Crystal, Space group, Case, Method, Birefringence at 2000 nm
HgYKTe3, "Cmcm, No. 63", "gap: own, wavelength: 2000, thickness: 500", r²SCAN+rVV10, 0.229
HgBiCsSe3, "Cmcm, No. 63", "gap: own, wavelength: 2000, thickness: 500", r²SCAN+rVV10, 0.594